First-principles data

We ran r2SCANh on Ag₂HgSiSSe₃ (Cm) and found that its computed smallest direct gap is 1.143 eV and its median energy of the optical transitions is 5.121 eV.
When α-strontium metasilicate (C2/c) (under biaxial strain of -1.5% in the (010) plane) is calculated with PBE0, the computed smallest direct gap is 7.263 eV.
We ran LC-ωPBE on CsGeO₆I (P312) and found that its computed smallest direct gap is 10.30 eV.
We ran DFT (LDA) on Ga4SbP3 (P63mc) and found that its computed smallest direct gap is 0.546 eV.
When BaSrAgBi (F4̄3m) is calculated with DFT-HSE06 (remark: doubtful), the computed smallest direct gap is 0.752 eV.
When CoCu₃C₆N₆ (P3̄1m) is calculated with DFT (LDA), the computed smallest direct gap is 2.789 eV.
We ran HISS on C₄H₁₀F₄GeS₂ (P2₁/c) (pressure: 1.5 GPa) and found that its computed smallest direct gap is 6.602 eV.
When C₄H₈N₁₀O₈ (P1̄) (pressure: 1.5 GPa) is calculated with PBEsol+D3(BJ), the computed smallest direct gap is 2.699 eV.
We ran SCAN on cesium hydrosulfide (P2₁/m) (in the unit cell of CsHSe) and found that its computed smallest direct gap is 3.375 eV.
We ran DFT (LDA) on LiAg₂TaSe₄ (I4̄) and found that its computed smallest direct gap is 1.495 eV.
When BaGe₃O₄ (P6̄2c) is calculated with evGW@r2SCAN, the computed smallest direct gap is 3.728 eV.
We ran DFT-HSE06 on Cu2CdSiS4 (I-42m) and found that its computed smallest direct gap is 2.332 eV and its median energy of the optical transitions is 7.041 eV. Measurements on Cu2CdSiS4 (orthorhombic, Pmn21) find a band gap of 2.45 eV.
We ran rVV10 on C₁₄H₁₈Au₂Cl₄N₂ (C2/m) and found that its computed smallest direct gap is 1.134 eV.
We ran DFT (LDA) on Ba₄YBiO₈ (Cmmm) and found that its computed smallest direct gap is 1.880 eV.
We ran DFT-HSE06 on ZnInGaSe₃Te (P1) (under uniaxial strain of -1.2% in the [100] direction) and found that its computed smallest direct gap is 1.949 eV, its hole mass (harmonic mean over directions) is 0.333 m_e, its energy relative to the unstrained cell is 0.465 meV/atom and its uniaxial stress, positive in tension is -0.396 GPa.
We ran DFT (LDA) on HfGeO4 (I-4m2) and found that its computed smallest direct gap is 3.421 eV.